crystal; space group; functional; result
ordered Hf0.5Zr0.5N; C2/m; LAK; N(E) within ~0.4 eV of E_F 0.300 states/eV per atom
Nb2CN; R-3m; r2SCAN; volume 11.1 Å3/atom